At the HSE06 hybrid DFT level, ZrInGa2 in I-4m2, No. 119 shows a density of states within about 0.2 eV of the Fermi energy of 0.244 states/eV per atom, an average vF of 8.646 10⁵ m/s, a shear modulus (VRH average) of 70.37 GPa, a Hill Young's modulus EH of 170.9 GPa, an elastic constant C11 of 173.7 GPa and an elastic constant C12 of 94.46 GPa.
According to SevenNet-0 (machine-learned potential), BaSrZnWO6 in F-43m (remark: without LO-TO splitting) has a highest Γ-point phonon frequency of 793 cm-1.